First-principles data

formula  space group  theory  result
V5WRh2  Amm2  DFT-r2SCAN  states at the Fermi level per eV per atom of its element (V 3d) 1.08; states at the Fermi level per eV per atom of its element (W 5d) 0.20; states at the Fermi level per eV per atom of its element (Rh 4d) 0.63
Sc2CuAgSn2  P3m1  DFT-r2SCAN  states at the Fermi level per eV per atom of its element (Sc 3d) 0.32; states at the Fermi level per eV per atom of its element (Cu 3d) 0.038; states at the Fermi level per eV per atom of its element (Ag 4d) 0.028; states at the Fermi level per eV per atom of its element (Sn 5s) 0.003; states at the Fermi level per eV per atom of its element (Sn 5p) 0.069
CoNi4Ir  P-1  DFT-r2SCAN  states at the Fermi level per eV per atom of its element (Co 3d) 0.76; states at the Fermi level per eV per atom of its element (Ni 3d) 0.80; states at the Fermi level per eV per atom of its element (Ir 5d) 0.50
Fe4Co3  R-3m  DFT-r2SCAN  states at the Fermi level per eV per atom of its element (Fe 3d) 0.33; states at the Fermi level per eV per atom of its element (Co 3d) 0.26
NaAg2PtCl8  P2/m  r²SCAN+rVV10  states at the Fermi level per eV per atom of its element (Ag 4d) 0.40; states at the Fermi level per eV per atom of its element (Pt 5d) 0.035; states at the Fermi level per eV per atom of its element (Cl 3p) 0.16
Tl3Cu2PdBr8  P-3m1  r²SCAN+U+rVV10  states at the Fermi level per eV per atom of its element (Tl 6s) 0.013; states at the Fermi level per eV per atom of its element (Tl 6p) 0.013; states at the Fermi level per eV per atom of its element (Cu 3d) 0.21; states at the Fermi level per eV per atom of its element (Pd 4d) 1.08; states at the Fermi level per eV per atom of its element (Br 4p) 0.21
Mg6Cu6Zn  P6/mmm  DFT-r2SCAN  states at the Fermi level per eV per atom of its element (Cu 3d) 0.061; states at the Fermi level per eV per atom of its element (Zn 3d) 0.004
Ba2ScZn3Sn4  P-4m2  DFT-r2SCAN  states at the Fermi level per eV per atom of its element (Ba 5d) 0.31; states at the Fermi level per eV per atom of its element (Sc 3d) 0.87; states at the Fermi level per eV per atom of its element (Zn 3d) 0.006; states at the Fermi level per eV per atom of its element (Sn 5s) 0.040; states at the Fermi level per eV per atom of its element (Sn 5p) 0.18
Y3IrI3  P21/m  r²SCAN+rVV10  states at the Fermi level per eV per atom of its element (Y 4d) 0.67; states at the Fermi level per eV per atom of its element (Ir 5d) 0.13; states at the Fermi level per eV per atom of its element (I 5p) 0.041
Ti4VNi3  P4/mmm  DFT-r2SCAN  states at the Fermi level per eV per atom of its element (Ti 3d) 1.21; states at the Fermi level per eV per atom of its element (V 3d) 0.89; states at the Fermi level per eV per atom of its element (Ni 3d) 0.69
TiMoP  P-62m  DFT-r2SCAN  states at the Fermi level per eV per atom of its element (Ti 3d) 0.35; states at the Fermi level per eV per atom of its element (Mo 4d) 0.54; states at the Fermi level per eV per atom of its element (P 3p) 0.074
FePt3Sb8  P2/m  DFT-r2SCAN  states at the Fermi level per eV per atom of its element (Fe 3d) 0.41; states at the Fermi level per eV per atom of its element (Pt 5d) 0.070; states at the Fermi level per eV per atom of its element (Sb 5s) 0.020; states at the Fermi level per eV per atom of its element (Sb 5p) 0.19
La2NiAs2  P63/mmc  DFT-r2SCAN  states at the Fermi level per eV per atom of its element (La 5d) 0.24; states at the Fermi level per eV per atom of its element (La 4f) 0.022; states at the Fermi level per eV per atom of its element (Ni 3d) 0.22; states at the Fermi level per eV per atom of its element (As 4s) 0.001; states at the Fermi level per eV per atom of its element (As 4p) 0.071
V2Co12P7  P-6  DFT-r2SCAN  states at the Fermi level per eV per atom of its element (V 3d) 1.23; states at the Fermi level per eV per atom of its element (Co 3d) 0.15; states at the Fermi level per eV per atom of its element (P 3p) 0.053
ZrTa3Ru4  Pmmm  DFT-r2SCAN  states at the Fermi level per eV per atom of its element (Zr 4d) 0.59; states at the Fermi level per eV per atom of its element (Ta 5d) 0.78; states at the Fermi level per eV per atom of its element (Ru 4d) 0.65
La2IrCuGe4  Amm2  DFT-r2SCAN  states at the Fermi level per eV per atom of its element (La 5d) 0.37; states at the Fermi level per eV per atom of its element (La 4f) 0.078; states at the Fermi level per eV per atom of its element (Ir 5d) 0.35; states at the Fermi level per eV per atom of its element (Cu 3d) 0.12; states at the Fermi level per eV per atom of its element (Ge 4s) 0.038; states at the Fermi level per eV per atom of its element (Ge 4p) 0.24
Y5ScS6  C2/m  DFT-r2SCAN  states at the Fermi level per eV per atom of its element (Y 4d) 0.70; states at the Fermi level per eV per atom of its element (Sc 3d) 1.09; states at the Fermi level per eV per atom of its element (S 3p) 0.076
Heusler YbAu2In  -  DFT-r2SCAN  states at the Fermi level per eV per atom of its element (Yb 5d) 0.54; states at the Fermi level per eV per atom of its element (Yb 4f) 1.23; states at the Fermi level per eV per atom of its element (Au 5d) 0.081; states at the Fermi level per eV per atom of its element (In 5s) 0.044; states at the Fermi level per eV per atom of its element (In 5p) 0.57
MoCr  Pm-3m  DFT-r2SCAN  states at the Fermi level per eV per atom of its element (Mo 4d) 0.44; states at the Fermi level per eV per atom of its element (Cr 3d) 0.46
Mg3PdPt2  Cmmm  DFT-r2SCAN  states at the Fermi level per eV per atom of its element (Pd 4d) 0.073; states at the Fermi level per eV per atom of its element (Pt 5d) 0.099
YSc2Ag  P4mm  DFT-r2SCAN  states at the Fermi level per eV per atom of its element (Y 4d) 1.23; states at the Fermi level per eV per atom of its element (Sc 3d) 0.83; states at the Fermi level per eV per atom of its element (Ag 4d) 0.060
La4Sb3S  P2/c  r²SCAN+rVV10  states at the Fermi level per eV per atom of its element (La 5d) 0.43; states at the Fermi level per eV per atom of its element (La 4f) 0.068; states at the Fermi level per eV per atom of its element (Sb 5s) 0.002; states at the Fermi level per eV per atom of its element (Sb 5p) 0.082; states at the Fermi level per eV per atom of its element (S 3p) 0.035
Zr3NbAl2C2  P3m1  DFT-r2SCAN  states at the Fermi level per eV per atom of its element (Zr 4d) 0.54; states at the Fermi level per eV per atom of its element (Nb 4d) 0.76; states at the Fermi level per eV per atom of its element (Al 3p) 0.16; states at the Fermi level per eV per atom of its element (C 2p) 0.038
Sr4RhAg  C2/c  DFT-r2SCAN  states at the Fermi level per eV per atom of its element (Sr 4d) 0.54; states at the Fermi level per eV per atom of its element (Rh 4d) 0.24; states at the Fermi level per eV per atom of its element (Ag 4d) 0.020
Ta5Ge3B  P63/mcm  DFT-r2SCAN  states at the Fermi level per eV per atom of its element (Ta 5d) 0.63; states at the Fermi level per eV per atom of its element (Ge 4s) 0.015; states at the Fermi level per eV per atom of its element (Ge 4p) 0.10; states at the Fermi level per eV per atom of its element (B 2p) 0.14
Zr4TiNi  P4/mcc  DFT-r2SCAN  states at the Fermi level per eV per atom of its element (Zr 4d) 1.39; states at the Fermi level per eV per atom of its element (Ti 3d) 1.17; states at the Fermi level per eV per atom of its element (Ni 3d) 0.69
Mg4CrRh5  P4/mmm  DFT-r2SCAN  states at the Fermi level per eV per atom of its element (Cr 3d) 0.87; states at the Fermi level per eV per atom of its element (Rh 4d) 0.62
BaCuGe  P213  DFT-r2SCAN  states at the Fermi level per eV per atom of its element (Ba 5d) 0.39; states at the Fermi level per eV per atom of its element (Cu 3d) 0.13; states at the Fermi level per eV per atom of its element (Ge 4s) 0.014; states at the Fermi level per eV per atom of its element (Ge 4p) 0.59
URu2Si2  I4/mmm  DFT-r2SCAN  states at the Fermi level per eV per atom of its element (U 6d) 0.40; states at the Fermi level per eV per atom of its element (U 5f) 0.78; states at the Fermi level per eV per atom of its element (Ru 4d) 0.38; states at the Fermi level per eV per atom of its element (Si 3p) 0.15
wurtzite HgS  -  r²SCAN+rVV10  states at the Fermi level per eV per atom of its element (Hg 5d) 0.001; states at the Fermi level per eV per atom of its element (S 3p) 0.005
SrMo2Si2C  P4/mmm  DFT-r2SCAN  states at the Fermi level per eV per atom of its element (Sr 4d) 0.14; states at the Fermi level per eV per atom of its element (Mo 4d) 0.85; states at the Fermi level per eV per atom of its element (Si 3p) 0.19; states at the Fermi level per eV per atom of its element (C 2p) 0.11
MnNi4Ga  C2/m  DFT-r2SCAN  states at the Fermi level per eV per atom of its element (Mn 3d) 0.32; states at the Fermi level per eV per atom of its element (Ni 3d) 0.73; states at the Fermi level per eV per atom of its element (Ga 4s) 0.067; states at the Fermi level per eV per atom of its element (Ga 4p) 0.18